Computed values

1. alpha-quartz SiO2 (P3221), S on O's site next to Sn on Si's site, charge +3, spin 1/2, about C1 symmetry, nucleus: O with 1 S at 1.55 Å and 1 Si at 1.75 Å, 1.55 Å from the atom with the most spin: r2SCAN on HSE06 geometries eQV_zz/h at the ¹⁷O nucleus -8.01 MHz, spin density integrated over the atom's Voronoi cell 0.146 electrons
2. rutile TiO$_2$, F dopant on an O site complexed with a Mg dopant on a Ti site, charge 0, spin 1/2, about C1 symmetry, nucleus: O with 3 Ti at 1.92 to 2.05 Å, 2.77 Å from the atom with the most spin, mean of 2 alike: r2SCAN on HSE06 geometries (remark: this charge is never the stable one) eQV_zz/h at the ¹⁷O nucleus 1.37 MHz, spin density integrated over the atom's Voronoi cell 0.024 electrons
3. α-Al$_2$O$_3$, Ga dopant on an Al site complexed with Cu at an interstitial site, charge 0, spin 1/2, about C3 symmetry, nucleus: O with 4 Al at 1.81 to 1.99 Å, 4.33 Å from the atom with the most spin, mean of 3 alike: DFT-HSE06 (remark: this charge is never the stable one; the sign means little, as η is near 1) eQV_zz/h at the ¹⁷O nucleus -2.25 MHz, quadrupole asymmetry parameter 0.97
4. monoclinic HfO2 (P21/c), Nb on Hf's site next to interstitial F, charge -1, spin 1/2, about C1 symmetry, nucleus: O with 1 Nb at 2.02 Å and 2 Hf at 2.08 to 2.13 Å, 2.02 Å from the atom with the most spin: r2SCAN on HSE06 geometries eQV_zz/h at the ¹⁷O nucleus -2.06 MHz, spin density integrated over the atom's Voronoi cell 0.021 electrons
5. HfSiO$_4$ (No. 141), Ge dopant on a Hf site, charge +1, spin 1/2, about C1 symmetry, nucleus: O with 1 Si at 1.68 Å, 1 Ge at 1.93 Å and 1 Hf at 2.37 Å, 2.62 Å from the atom with the most spin: DFT-HSE06 (remark: the sign means little, as η is near 1) eQV_zz/h at the ¹⁷O nucleus -6.25 MHz, quadrupole asymmetry parameter 0.96
6. rutile SnO$_2$, Al dopant on a Sn site complexed with a N dopant on an O site, charge -1, spin 1/2, about C2v symmetry, nucleus: O with 3 Sn at 2.05 to 2.07 Å, 3.22 Å from the atom with the most spin, mean of 2 alike: r2SCAN on HSE06 geometries eQV_zz/h at the ¹⁷O nucleus 6.07 MHz, spin density integrated over the atom's Voronoi cell -0.004 electrons
7. monoclinic Ga$_2$O$_3$, Ca dopant on a Ga site, charge 0, spin 1/2, on the Ga site with 6 O at a mean 2.00 Å, about C1 symmetry, nucleus: O with 3 Ga at 1.84 to 1.97 Å, 2.81 Å from the atom with the most spin: r2SCAN on HSE06 geometries eQV_zz/h at the ¹⁷O nucleus 3.55 MHz, spin density integrated over the atom's Voronoi cell 0.092 electrons
8. rutile GeO$_2$ (No. 136), Fe dopant on a Ge site, charge +1, spin 3/2, about D2h symmetry, nucleus: O with 1 Fe at 1.84 Å and 2 Ge at 1.90 to 1.97 Å, 1.84 Å from the atom with the most spin, mean of 4 alike: r2SCAN on HSE06 geometries eQV_zz/h at the ¹⁷O nucleus 7.13 MHz, spin density integrated over the atom's Voronoi cell 0.086 electrons
9. HfZrO4 (Pc), F on O's site next to Sr on Hf's site, polar orthorhombic phase, Hf and Zr in alternate (001) planes, charge 0, spin 1/2, on the O site with 2 Hf and 1 Zr at a mean 2.11 Å, about C1 symmetry, nucleus: O with 2 Hf at 2.05 to 2.13 Å and 1 Zr at 2.17 Å, 2.71 Å from the atom with the most spin: r2SCAN on HSE06 geometries (remark: this charge is never the stable one; the defect's images may have set the spin's place) eQV_zz/h at the ¹⁷O nucleus 0.86 MHz, spin density integrated over the atom's Voronoi cell 0.043 electrons
10. MgO (Fm-3m), N on O's site next to Na on Mg's site, charge +1, spin 1/2, about Cs symmetry, nucleus: O with 6 Mg at 2.09 to 2.17 Å, 2.7 Å from the atom with the most spin, mean of 2 alike: PBEsol on HSE06 geometries (remark: this charge is never the stable one; the sign means little, as η is near 1) eQV_zz/h at the ¹⁷O nucleus 0.80 MHz
11. cubic GaP, O dopant on a P site complexed with a Te dopant on a P site, charge +1, spin 1/2, about C1 symmetry, nucleus: O with 3 Ga at 1.95 to 2.02 Å, part of the defect, 2.93 Å from the atom with the most spin: r2SCAN on HSE06 geometries (remark: this charge is never the stable one) eQV_zz/h at the ¹⁷O nucleus 6.51 MHz, spin density integrated over the atom's Voronoi cell 0.097 electrons
12. C-type Y$_2$O$_3$, Ca dopant on an Y site complexed with a vacancy on the O sublattice, charge 0, spin 1/2, on the Y site with 6 O at a mean 2.28 Å, about C1 symmetry, nucleus: O with 4 Y at 2.23 to 2.30 Å, 2.23 Å from the atom with the most spin: r2SCAN on HSE06 geometries eQV_zz/h at the ¹⁷O nucleus -0.87 MHz, spin density integrated over the atom's Voronoi cell 0.011 electrons
13. monoclinic ZrO2 (P21/c), Al on Zr's site next to interstitial H, charge -1, spin 1/2, about C1 symmetry, nucleus: O with 4 Zr at 2.16 to 2.28 Å, 2.18 Å from the atom with the most spin: DFT-HSE06 (remark: this charge is never the stable one; the sign means little, as η is near 1) eQV_zz/h at the ¹⁷O nucleus 0.44 MHz, quadrupole asymmetry parameter 0.97
14. sinoite (Si$_2$N$_2$O), C dopant on a N site complexed with a P dopant on a Si site, charge +1, spin 1/2, about C1 symmetry, nucleus: O with 2 Si at 1.62 to 1.63 Å, 2.82 Å from the atom with the most spin: r2SCAN on HSE06 geometries eQV_zz/h at the ¹⁷O nucleus -5.04 MHz, spin density integrated over the atom's Voronoi cell 0.023 electrons
15. wurtzite ZnO, Ag dopant on a Zn site complexed with a vacancy on the Zn sublattice, charge -2, spin 1/2, about Cs symmetry, nucleus: O with 2 Zn at 1.89 Å and 1 Ag at 1.97 Å, 1.97 Å from the atom with the most spin: DFT-HSE06 (remark: the sign means little, as η is near 1) eQV_zz/h at the ¹⁷O nucleus 6.08 MHz, quadrupole asymmetry parameter 0.96
16. bixbyite In$_2$O$_3$ (No. 206), Ag dopant on an In site, charge +1, spin 1/2, on the In site with 6 O at a mean 2.18 Å, about Ci symmetry, nucleus: O with 1 Ag at 2.04 Å and 3 In at 2.21 to 2.26 Å, 2.04 Å from the atom with the most spin, mean of 4 alike: r2SCAN on HSE06 geometries eQV_zz/h at the ¹⁷O nucleus -7.08 MHz, spin density integrated over the atom's Voronoi cell 0.034 electrons